At the HSE06 level, interstitial H in the HfSiO₄/Si(001) interface region (7.6 Å on the a-HfSiO₄ side of interface 2, the lower (001) face of Si, +1 state bonded to 1 O, -1 state bonded to 1 Si) (remark: one site in one model; this method missed its lab check) shows an energy of the +1/-1 charge transition level above the valence-band maximum of silicon of 0.44 eV, a separation of the Si conduction-band bottom from the +1/-1 charge-state transition level, E_CBM − ε of 0.68 eV, a thermodynamic charge-state transition energy (+1/-1) measured from the valence band top of amorphous HfSiO₄ of 3.58 eV and a (+1/-1) charge transition level below the CBM of amorphous HfSiO₄ of 2.32 eV.

According to TASK, the complex of a regular Si–Si bond and added N close to the Si(001)–SiO₂ interface (structural model 3) (Si side of interface 1, d = 1.6 Å) (remark: one site in one model; a metastable level in HSE06; the defect moves or rebonds away from this site; its rebonding leaves an atom further out short of a bond; the same calculation in HSE06 missed its lab check) has an energy of the +1/0 charge transition level above the valence-band maximum of silicon of 0.93 eV.

At the HISS level, an O vacancy with added H near the interface of Hf₀.₅Zr₀.₅O₂/SiO₂ on Si(001) (0.1 Å into the amorphous SiO2 from interface 2, the first interface of SiO2 with Hf0.5Zr0.5O2) (remark: one site in one model; one charge is only metastable; the passivant doesn't stay bonded at the defect; its depth differs with its charge; the same calculation in HSE06 missed its lab check) shows an energy of the +3/+1 charge transition level above the valence-band maximum of silicon of -0.36 eV and an energy of the +2/+1 charge transition level above the valence-band maximum of silicon of -1.54 eV.